First-principles data

- β-NaFeO2-type MgSiN2, uniaxial [001] strain of +1.6%, laterally clamped: HSE mean distance to the nearest neighbour 1.827 Å, shortest distance from N to its first shell of neighbours 1.737 Å, longest distance from N to its first shell of neighbours 1.757 Å
- NbMnC in P-62m, on the lattice of HfMnC: r²SCAN mean distance to the nearest neighbour 2.271 Å, mean distance from the Nb site to its 11 nearest neighbours 2.554 Å
- SiGeS4 in I-4, -3% biaxial strain in the (100) plane, other dimensions held: HSE mean distance to the nearest neighbour 2.133 Å, shortest distance from Si to its first shell of neighbours 2.115 Å, longest distance from Si to its first shell of neighbours 2.120 Å
- LaBiAl2O6 in P4/mmm, no. 123, in the unit cell of LaLuAl2O6: r²SCAN mean distance to the nearest neighbour 2.012 Å, mean distance from the Bi site to its 12 nearest neighbours 2.629 Å
- Ru2Co2Ni5 in C2/m, no. 12, in the unit cell of Fe2Co2Ni5: GGA-PBEsol mean distance to the nearest neighbour 2.436 Å, mean distance from the Ru site to its 12 nearest neighbours 2.466 Å
- VAlO3 in P6_3/mmc, no. 194, ↑↓↑↓ spin order: GGA-PBEsol mean distance to the nearest neighbour 1.889 Å
- Sn7S5Se2 in R-3m, no. 166, in the unit cell of Pb7S5Se2: r²SCAN mean distance to the nearest neighbour 3.004 Å, mean distance from the Sn site to its 6 nearest neighbours 3.016 Å
- Mn2Hg2SeTe3 in Cm, no. 8, in the unit cell of Zn2Hg2SeTe3: r²SCAN mean distance to the nearest neighbour 2.647 Å, mean distance from the Mn site to its 4 nearest neighbours 2.667 Å
- thortveitite-type In2Ge2O7, +1.5% shear deformation between [001] and [010]: HSE mean distance to the nearest neighbour 1.810 Å, shortest distance from Ge to its first shell of neighbours 1.721 Å, longest distance from Ge to its first shell of neighbours 1.754 Å
- Co2Pt2PdNi in P4mm, no. 99, +1.5% equibiaxial strain in (001), other strain components zero: GGA-PBEsol mean distance to the nearest neighbour 2.621 Å, shortest distance from Pd to its first shell of neighbours 2.613 Å, longest distance from Pd to its first shell of neighbours 2.698 Å
- PtAl4Ga in P4/mmm, no. 123, in the unit cell of PtAl4Si: r²SCAN mean distance to the nearest neighbour 2.543 Å, mean distance from the Ga site to its 8 nearest neighbours 2.609 Å
- ZnV2O4 in I4_1/amd, no. 141, +3% equibiaxial strain in (001), other strain components zero: GGA-PBEsol mean distance to the nearest neighbour 2.002 Å, shortest distance from V to its first shell of neighbours 2.032 Å, longest distance from V to its first shell of neighbours 2.038 Å
- MgLa2CrO6 in R-3, +1.6% biaxial strain in the (0001) plane, other dimensions held: r²SCAN mean distance to the nearest neighbour 2.047 Å, shortest distance from O to its first shell of neighbours 1.933 Å, longest distance from O to its first shell of neighbours 2.066 Å
- Hf3S4Se2, sheet: GGA-PBEsol mean distance to the nearest neighbour 2.547 Å, height between the outermost atoms 3.235 Å, lattice constant a 3.629 Å, mean distance from the Hf site to its 6 nearest neighbours 2.569 Å
- ScHI2 in R3m, +3% shear strain between [1-100] and [0001]: HSE06+D3 mean distance to the nearest neighbour 2.576 Å, shortest distance from I to its first shell of neighbours 2.963 Å, longest distance from I to its first shell of neighbours 2.969 Å
- CsBe4Sb3 in P4/mmm, no. 123, in the unit cell of CsBe4As3: r²SCAN mean distance to the nearest neighbour 2.526 Å, mean distance from the Sb site to its first shell of neighbours 2.418 Å
- Au2Ni2In2BiSb in Pm, on the lattice of Co2Ni2In2BiSb: r²SCAN mean distance to the nearest neighbour 2.539 Å, mean distance from the Au site to its 8 nearest neighbours 2.629 Å
- Y3ScO6 in R-3, +4.5% uniaxial strain along [0001], other dimensions held: HSE mean distance to the nearest neighbour 2.183 Å, shortest distance from O to its first shell of neighbours 2.138 Å, longest distance from O to its first shell of neighbours 2.398 Å
- HfSn2 in Cmcm, no. 63, +1.5% shear deformation between [001] and [010]: r²SCAN mean distance to the nearest neighbour 2.958 Å, shortest distance from Hf to its first shell of neighbours 2.991 Å, longest distance from Hf to its first shell of neighbours 3.369 Å
- FePt3 in I4/mmm, no. 139, +1.5% equibiaxial strain in (001), other strain components zero: GGA-PBEsol mean distance to the nearest neighbour 2.745 Å, shortest distance from Pt to its first shell of neighbours 2.745 Å, longest distance from Pt to its first shell of neighbours 2.768 Å
- MgMn3SeSTe2 in Cm, no. 8, in the unit cell of MgCd3SeSTe2: HSE mean distance to the nearest neighbour 2.625 Å, mean distance from the Mn site to its 4 nearest neighbours 2.719 Å
- Pb6SiGeO2 in P4/mmm, no. 123, in the unit cell of Ca6SiGeO2: GGA-PBEsol mean distance to the nearest neighbour 2.523 Å, mean distance from the Pb site to its 2 nearest neighbours 2.332 Å
- Cr3Zn3O8 in R-3m, no. 166, in the unit cell of Mo3Zn3O8: r²SCAN mean distance to the nearest neighbour 1.956 Å, mean distance from the Cr site to its 6 nearest neighbours 1.973 Å
- Pt3Cu5 in P4mm, no. 99, in the unit cell of Ni3Cu5: GGA-PBEsol mean distance to the nearest neighbour 2.416 Å, mean distance from the Pt site to its 12 nearest neighbours 2.547 Å
- ScFe4Ga in F-43m, no. 216, tetrahedral spin order: GGA-PBEsol mean distance to the nearest neighbour 2.498 Å
- SrY4Se5 in R-3m, no. 166, +2.25% shear deformation between [0001] and [1-100]: r²SCAN mean distance to the nearest neighbour 2.872 Å, shortest distance from Sr to its first shell of neighbours 3.021 Å, longest distance from Sr to its first shell of neighbours 3.082 Å
- TiSe2 in P63mc, -3% biaxial strain in the (0001) plane, other dimensions held: r²SCAN+D3(BJ) mean distance to the nearest neighbour 2.522 Å, shortest distance from Se to its first shell of neighbours 2.520 Å, longest distance from Se to its first shell of neighbours 2.526 Å
- In3Te4 in R-3m, +6.75% shear strain between [11-20] and [0001]: r²SCAN+D3(BJ) mean distance to the nearest neighbour 2.911 Å, shortest distance from Te to its first shell of neighbours 2.848 Å, longest distance from Te to its first shell of neighbours 3.262 Å
- Ni3Se2 in Cmcm, no. 63, in the unit cell of Ni3S2: r²SCAN mean distance to the nearest neighbour 2.302 Å, mean distance from the Se site to its first shell of neighbours 2.356 Å
- 2H-TaSe2 in P6_3/mmc, no. 194, uniaxial [11-20] strain of -3%, laterally clamped: r²SCAN+D3(BJ) mean distance to the nearest neighbour 2.572 Å, shortest distance from Se to its first shell of neighbours 2.572 Å, longest distance from Se to its first shell of neighbours 2.592 Å
- Cd2LaInSi in I4mm, on the lattice of Mg2LaInSi: r²SCAN mean distance to the nearest neighbour 2.816 Å, mean distance from the Cd site to its 8 nearest neighbours 2.981 Å
- VRu3 in Pm-3m, no. 221, in the unit cell of VCo3: r²SCAN mean distance to the nearest neighbour 2.459 Å, mean distance from the Ru site to its 12 nearest neighbours 2.459 Å